Simulation summary

Calculations on aluminum vacancies in wurtzite AlN (space group P63mc, no. 186) (-3 charge state, 1 × 10²⁰ defects per cm³, excluding scattering by free carriers, isotropic average) with r2SCAN + T-matrix and Boltzmann transport (remark: this method missed its lab check on dopants that give free carriers; the defect's scattering is probably a little low; a lower structure may have been missed; this charge state may not be the stable one) yield a reduction of the lattice thermal conductivity at 300 K of 60 % and an added thermal resistivity at 300 K of 4.3 m K/kW.
With PBEsol (partly with r2SCAN force constants) + T-matrix and Boltzmann transport, we obtain for Sc on a lattice site in cubic diamond (C) (charge state -1, free-carrier scattering neglected, defect concentration 1 × 10²⁰ cm⁻³) (remark: the same calculation in r2SCAN missed its lab check on dopants that give free carriers; may not be converged in the phonon mesh; from a small supercell, whose images affect the defect strongly) a reduction of the lattice thermal conductivity at 300 K of 80 % and an added thermal resistivity at 300 K of 1.7 m K/kW.
Calculations on Ni on C's site in 4H-SiC (space group P63mc) (4H polytype, quasi-cubic (k) C site, neutral, 1e20 defects/cm³, averaged over directions) with r2SCAN + T-matrix and Boltzmann transport (remark: this method missed its lab check) yield a reduction of the lattice thermal conductivity at 300 K of 72 % and an added thermal resistivity at 300 K of 5.9 m K/kW.
Calculations on C on Al's site in zinc-blende AlAs (space group F-43m) (neutral, 1 unpaired electron, 1e20 defects/cm³) with r2SCAN + T-matrix and Boltzmann transport (remark: this method missed its lab check; leaves out scattering by the defect's spin or reorientation; the change in the bonds probably reaches beyond the atoms calculated) yield a reduction of the lattice thermal conductivity at 300 K of 48 % and an added thermal resistivity at 300 K of 9.1 m K/kW.
Calculations on In on Al's site in α-Al2O3 (space group R-3c) (neutral, 1e20 defects/cm³, averaged over directions) with r2SCAN + T-matrix and Boltzmann transport (remark: this method missed its lab check) yield a reduction of the lattice thermal conductivity at 300 K of 26 % and an added thermal resistivity at 300 K of 9.0 m K/kW.
Calculations on substitutional P on the Ge site in rutile GeO2 (space group P42/mnm, no. 136) (+1 charge state, 1 × 10²⁰ defects per cm³, excluding scattering by free carriers, isotropic average) with PBEsol (partly with r2SCAN force constants) + T-matrix and Boltzmann transport (remark: the same calculation in r2SCAN missed its lab check on dopants that give free carriers; the defect's scattering is probably a little low) yield a reduction of the lattice thermal conductivity at 300 K of 11 % and an added thermal resistivity at 300 K of 2.9 m K/kW.
With r2SCAN + T-matrix and Boltzmann transport, we obtain for substitutional Zr on the Zn site in zincite (ZnO) (+2 charge state, 1 × 10²⁰ defects per cm³, excluding scattering by free carriers, isotropic average) (remark: this method missed its lab check on dopants that give free carriers; the defect's scattering is probably a little low; the change in the bonds probably reaches beyond the atoms calculated) a reduction of the lattice thermal conductivity at 300 K of 39 % and an added thermal resistivity at 300 K of 13 m K/kW.
With r2SCAN + T-matrix and Boltzmann transport, we obtain for substitutional Ti on the B site in c-BP (charge state +1, off-center Ti, free-carrier scattering neglected, defect concentration 1×10²⁰ cm⁻³) (remark: this method missed its lab check on dopants that give free carriers) a reduction of the lattice thermal conductivity at 300 K of 69 % and an added thermal resistivity at 300 K of 4.6 m K/kW.